Simulation summary

Within PBEsol, the (001) face of Sc2TiO5 [Cmcm] (15.0 Å thin film) is found to have a γ_surf of 1.1 J/m^2. Within r2SCAN, the (110) face of Ag2PdO2 [C2/m] (5.6 Å thin film) (remark: doubtful: the cells may differ in a second way, such as a distortion that only some of them made, so their differences needn't come from the stated change) is found to have a γ_surf of 1.3 J/m^2. The (110) face of Ag8Sb [I4/mmm] (12.3 Å thin film) was studied in MACE-MPA-0 (machine-learned potential), where its γ_surf equals 0.9 J/m^2. Within r²SCAN-L, the (001) face of low cristobalite (silicon dioxide) (7.0 Å thin film) is found to have a γ_surf of 2.1 J/m^2. In the lab, SiO2 (phase not stated) shows a mean surface energy of 0.287 J/m². Within TM, the (10-10) face of Mg3IrCu2 [P-3m1] (11.4 Å thin film) (remark: doubtful: it includes the strain energy of another functional's geometry) is found to have a γ_surf of 1.8 J/m^2. Within WC, the (100) face of LaSc2Rh9 [C2/m] (4.2 Å thin film) (remark: doubtful: it includes the strain energy of another functional's geometry) is found to have a γ_surf of 2.2 J/m^2. Within EAM (force field), the (010) face of Pd5Au4Ag2 [P-1] (9.6 Å thin film) is found to have a γ_surf of 1.4 J/m^2. The (010) surface of Al3B2P4As [Cm] (3.6 Å film) was studied in r²SCAN+D3(BJ), where its γ_surf equals 0.9 J/m^2. The (10-10) surface of YScN2 [R-3m] (6.7 Å film) was studied in PET-MAD-S 1.6+D3(BJ) (machine-learned potential), where its γ_surf equals 3.3 J/m^2. The (010) face of Ba2CaUO6 [P2_1/c] (12.2 Å thin film) was studied in r2SCAN, where its γ_surf equals 1.2 J/m^2. Within r2SCAN, the (100) face of Rb2MgCl2I2 [I4/mmm] (7.6 Å thin film) is found to have a γ_surf of 0.2 J/m^2. Within LDA, the (110) face of ordered HgS0.5Se0.5 [I-42d] (10.6 Å thin film) (remark: doubtful: it includes the strain energy of another functional's geometry) is found to have a γ_surf of 0.3 J/m^2. The (100) face of CsCdAs [P4/nmm] (9.2 Å thin film) was studied in r²SCAN+rVV10, where its γ_surf equals 0.5 J/m^2. The (100) face of InAl4As3Sb2 [Imm2] (8.4 Å thin film) was studied in PBEsol+D3 (remark: doubtful: it includes the strain energy of another functional's geometry), where its γ_surf equals 0.8 J/m^2. The (110) face of NbMnIrAl [F-43m] (6.4 Å thin film) was studied in HSE06 (remark: doubtful: it includes the strain energy of another functional's geometry), where its γ_surf equals 1.6 J/m^2. The (110) face of Ba4SbBr5 [C2/m] (19.0 Å thin film) was studied in PET-OMAD-S (machine-learned potential), where its γ_surf equals 0.3 J/m^2. The (11-20) face of SrNi2Ge [R-3m] (4.1 Å thin film) was studied in PBEsol, where its γ_surf equals 1.3 J/m^2. The (110) face of MoNiAu2 [P4mm] (7.8 Å thin film) was studied in HSE06 (remark: doubtful: it includes the strain energy of another functional's geometry), where its γ_surf equals 1.5 J/m^2. Within PBEsol, the (100) face of NdRh2B2C [I4/mmm] (3.8 Å thin film) is found to have a γ_surf of 2.0 J/m^2. The (10-10) face of wurtzite cadmium selenide (11.2 Å thin film) was studied in vdW-DF2 (remark: doubtful: it includes the strain energy of another functional's geometry), where its γ_surf equals 0.3 J/m^2. The (001) face of Zr2Ni7 [C2/m] (6.0 Å thin film) was studied in PET-OMat-S (machine-learned potential), where its γ_surf equals 2.2 J/m^2. Within r²SCAN+rVV10, the (11-20) face of Sc4NiCu2Ga [R-3m] (11.4 Å thin film) is found to have a γ_surf of 1.6 J/m^2. Within r²SCAN+rVV10, the (010) face of Ca2AlGeAs [P2_1/m] (12.7 Å thin film) is found to have a γ_surf of 1.0 J/m^2. Within HSE06, the (100) face of BeGeN2 [Pna2_1] (5.1 Å thin film) is found to have a γ_surf of 1.8 J/m^2.